DFT results

TiPdIn (space group P-62m); MACE-MPA-0 (machine-learned potential); bulk elastic modulus 112 GPa
(110) monoclinic SrSbS2I surface (space group P21/m, No. 11), 16.8 Å film; SOGGA; ionization potential (IP) 5.78 eV
trigonal HfZr4TiN6 (space group P3m1, No. 156); HISS; density of electronic states g(E) within roughly 0.4 eV on either side of the Fermi level 0.280 states/eV per atom
monoclinic TaPt2SSe5 (space group Cm, No. 8), neutral Se monovacancy (VSe) (site 1 of 5), 36-atom cell; r²SCAN+D3(BJ); average outward displacement of the defect's nearest neighbors 0.034 Å; greatest distance moved by any host atom 0.823 Å
monoclinic Fe4Co4Si3Ge (space group Pm, No. 6); HSE06; ΔE_f -0.22 eV/atom
(10-10) hexagonal Ti3Pd3Ge2Si surface (space group P-62m, No. 189), 22.6 Å film; LDA; density of electronic states g(E) within roughly 0.2 eV on either side of the Fermi level 0.736 states/eV per atom
(100) orthorhombic AlB2PAs2 surface (space group Imm2, No. 44), 7.0 Å film; r²SCAN; electron affinity χ 4.83 eV
(11-20) rhombohedral CsScS2 surface (space group R3m, No. 160), 17.2 Å film; HISS; calculated direct gap E_g,dir 3.349 eV
rhombohedral Ga4AlN2P3 (space group R3m, No. 160); HSE12s; calculated energy gap 0.00 eV
tetragonal In2GaAl3Sb6 (space group P-4m2, No. 115), neutral Al interstitial (Al_i), 24-atom cell; WC; calculated occupied-unoccupied gap 0.000 eV
TaNbC2 (space group P-3m1); PBEsol (remark: doubtful); density of electronic states g(E) within roughly 0.4 eV on either side of the Fermi level 0.387 states/eV per atom
tetragonal iron trigallide (space group P42/mnm, No. 136); r²SCAN+rVV10; calculated largest energy gap near the Fermi level 0.583 eV; calculated occupied-unoccupied gap 0.583 eV
tetragonal CaPdBN (space group P4/nmm, No. 129); HSE06; calculated largest energy gap near the Fermi level 0.306 eV; calculated occupied-unoccupied gap 0.306 eV
rhombohedral Be3HgTe3S (space group R3m, No. 160); MACE-MPA-0 (machine-learned potential); atomic volume 23.6 Å^3/atom
orthorhombic La2OSe2 (space group Cmcm, No. 63); LDA; ΔE_f -2.53 eV/atom
trigonal La2SnI2 (space group P-3m1, No. 164); HSE06+D3; calculated energy gap 0.47 eV
MgPt5Ga (space group P4/mmm), neutral B interstitial, 28-atom cell, from the pure elements; PBEsol; defect formation enthalpy ΔH_f -0.72 eV
SrO3 (space group Aea2); HSE12; calculated energy gap 5.15 eV
Sr12SiGe3O4 (space group Pm); r²SCAN; reciprocal of the direction-averaged inverse hole effective mass 0.198 m0; mixing enthalpy with respect to Pnma Sr3SiO and Pnma Sr3GeO 0.013 meV/atom
hexagonal Ti6PtTe2 (space group P-62m, No. 189), neutral Te monovacancy (VTe), 27-atom cell, from the pure elements; HSE06 (remark: doubtful: it includes the strain energy of another functional's geometry); defect formation enthalpy ΔH_f 4.72 eV
(010) orthorhombic GdSeO3Cl surface (space group Pnma, No. 62), 7.0 Å film; PBEsol; highest spin magnetic moment among all atomic sites 6.841 Bohr magnetons
rhombohedral Ti6NO (space group R-3, No. 148), substitutional C impurity at the O site (CO), 1 in 4; r²SCAN; density of electronic states g(E) within roughly 0.4 eV on either side of the Fermi level 0.682 states/eV per atom
titanium(IV) oxide-II, substitutional In impurity at the Ti site (InTi), 1 in 16; r²SCAN; unit cell dimension a 4.567 Å; unit-cell edge length b 5.548 Å; cell length c 4.931 Å; mean distance between the dopant and its 6 nearest neighbours 2.125 Å; volume change per atom 1.885 %
trigonal In3Ga5TeSe7 (space group P3m1, No. 156), neutral In monovacancy (VIn) (site 3 of 3), 48-atom cell; r²SCAN+D3(BJ); average outward displacement of the defect's nearest neighbors -0.412 Å; greatest distance moved by any host atom 1.752 Å
Co4NiCu (space group P3m1); PBEsol (remark: without LO-TO splitting); ω_max(Γ) 301 1/cm
monoclinic Rb2LaBiSe4 (space group P2/m, No. 10), neutral antisite Rb on the La sublattice (RbLa), 32-atom cell, from the pure elements; PBEsol (remark: doubtful); defect formation enthalpy ΔH_f 5.70 eV
(0001) rhombohedral FeCu2Al4 surface (space group R-3m, No. 166), 6.6 Å film; MS-B86bl; density of electronic states g(E) within roughly 0.2 eV on either side of the Fermi level 0.353 states/eV per atom; spin polarisation in the vicinity of the Fermi level 33.35 %; highest spin magnetic moment among all atomic sites 1.024 Bohr magnetons
orthorhombic BaSr2TaN3 (space group Amm2, No. 38); r²SCAN; atomic volume 21.3 Å^3/atom
monoclinic PbGeSi7C (space group Pm, No. 6); PET-MAD-S 1.6 (machine-learned potential); ΔE_f 0.29 eV/atom
monoclinic ordered Ti5Al0.5Ga0.5 (space group C2/m, No. 12); PBEsol (remark: doubtful: it relaxed to a cell whose proportions differ from the given one's by over 8%); density of electronic states g(E) within roughly 0.4 eV on either side of the Fermi level 1.254 states/eV per atom; mixing enthalpy with respect to Cmmm Ti5Al and Cmmm Ti5Ga 0.875 meV/atom
tetragonal ordered ZnTe0.5S0.5 (space group P-4m2, No. 115); PBEsol+U (remark: doubtful: it includes the strain energy of another functional's geometry); mixing enthalpy with respect to F-43m ZnS and F-43m ZnTe 62.40 meV/atom
MnAs2F12, neutral F monovacancy (VF) (site 2 of 6) in a sheet, 45-atom cell; PBEsol; thickness d from the bottommost to the topmost atom 7.856 Å; average outward displacement of the defect's nearest neighbors 0.423 Å; greatest distance moved by any host atom 0.977 Å